DFT results

[LDA] Ti₃SiB (Cmcm): electronic density of states near the Fermi level (within about 0.2 eV) = 0.744 states/eV per atom
[LDA] Sb₂InSn (P4/mmm), -1% biaxial strain in the (001) plane (remark: doubtful: the k-mesh, or the interpolation on it, may be too coarse): electronic density of states near the Fermi level (within about 0.2 eV) = 0.538 states/eV per atom, ⟨vF⟩ = 8.397 10⁵ m/s
[r2SCAN] YTiF₆ (Fm-3m), +1% biaxial strain in the (110) plane, other dimensions held (remark: doubtful: the run may have ended in a false, metastable or unconverged electronic or spin state): electronic density of states near the Fermi level (within about 0.2 eV) = 0.644 states/eV per atom, spin polarisation in the vicinity of the Fermi level = 100 %, E_strained − E_unstrained = -7.695 meV per atom, half-trace of the in-plane stress tensor (compression negative) = 1.780 GPa
[WC] Pt₂CuZn (I4/mmm): electronic density of states near the Fermi level (within about 0.2 eV) = 0.360 states/eV per atom, ⟨vF⟩ = 7.819 10⁵ m/s
[OFR2] tantalum disilicide (TaSi₂) (C2/m): electronic density of states near the Fermi level (within about 0.2 eV) = 0.559 states/eV per atom
[r²SCAN-L] Mo₃SiC (Cmcm): electronic density of states near the Fermi level (within about 0.2 eV) = 0.688 states/eV per atom
[PBEsol] Ti₂Pt₃ (Cmcm), +0.8% uniaxial strain along [001]: electronic density of states near the Fermi level (within about 0.2 eV) = 0.642 states/eV per atom, E_strained − E_unstrained = 0.679 meV per atom, uniaxial tensile stress (negative in compression) = 2.030 GPa
[AM05] CrRh₆Au (P4/mmm): electronic density of states near the Fermi level (within about 0.2 eV) = 1.049 states/eV per atom, spin polarisation in the vicinity of the Fermi level = 10.49 %, max. atomic spin moment ms = 0.600 μB
[HSE06+D3(BJ)] HfTaS2Se2 (C2/m), -0.75% biaxial strain in the (100) plane: electronic density of states near the Fermi level (within about 0.2 eV) = 0.254 states/eV per atom
[AM05] RePd₆Au₂ (C2/m), +1% biaxial strain in the (010) plane: electronic density of states near the Fermi level (within about 0.2 eV) = 1.150 states/eV per atom
[SCAN+rVV10] V4W4Sn (Imm2): electronic density of states near the Fermi level (within about 0.2 eV) = 0.915 states/eV per atom
[r²SCAN+SOC] Ag₃Pd₂Sn (C2), at 10 GPa: electronic density of states near the Fermi level (within about 0.2 eV) = 0.307 states/eV per atom